First-principles data

amorphous SiO2 with 4.1 OH per nm², reaction O-H* + Ru(EtCp)(NC4H4) → O-Ru(EtCp)* + pyrrole (Ru(EtCp)(NC4H4) = (ethylcyclopentadienyl)(pyrrolyl)ruthenium), 1.45 nm² cell, gas at 10 Pa by transition-state theory on ωB97M-V//r²SCAN+rVV10 (remark: r2SCAN+rVV10 missed its lab check on sticking probabilities; a lower path may exist; an upper limit; one patch of a glass that a learned potential made; the slab has a lower form) => log10(net TOF / s⁻¹) at 150 °C, without competing reactions -4.9, log10(net TOF / s⁻¹) at 250 °C, without competing reactions -1.5, log10(net TOF / s⁻¹) at 350 °C, without competing reactions -0.8, log10(net TOF / s⁻¹) at 450 °C, without competing reactions -0.5